Calculated properties

[r²SCAN] a-InGaZnO4 (cooling rate 3 K/ps), O atom (bonded to 2 In and 2 Zn; 3.67 Å from the defect) at interstitial H (charge -1; as a hydroxyl; nearest metals Ga at 2.3 Å, Zn at 2.5 Å, Zn at 2.6 Å, In at 3.0 Å and Zn at 3.1 Å) (remark: such values missed their lab check; a learned potential made the glass; it may ionize in a larger cell; metals trap two of the electrons, and in HSE06 such forms are almost never as stable as charge +1): NQCC C_Q for ¹⁷O = -2.18 MHz, quadrupolar asymmetry = 0.24
[ωB97M-V//PBE0-D3(BJ)] gas-phase reaction AlMe2(SH) → AlMe2 + SH (remark: not checked against measurements): bond-breaking enthalpy at 298 K = 418.6 kJ mol⁻¹, Gibbs energy change on reaction at 298 K and 1 bar = 376 kJ mol⁻¹, Gibbs energy change on reaction at 500 K and 1 bar = 347 kJ mol⁻¹, Gibbs energy change on reaction at 700 K and 1 bar = 318 kJ mol⁻¹
[HSE06] beta-gallium(III) oxide (space group C2/m, #12), F_O-V_Ga associate, charge -1, spin 1/2, on the Ga site with 4 O at a mean 1.84 Å and the O site with 3 Ga at a mean 1.91 Å, about Cs symmetry, nucleus: Ga with 6 O at 1.96 to 2.04 Å, part of the defect, 3.71 Å from the atom with the most spin (remark: the isotropic part lacks core polarization): Fermi contact term for ⁶⁹Ga = -1.87 MHz, b(⁶⁹Ga) (axial hf term, A∥ = a + 2b) = 0.38 MHz
[r²SCAN] Al (space group Fm-3m), O migration by the interstitial mechanism, path: the lowest for long-range travel: activation barrier for hopping = 1.24 eV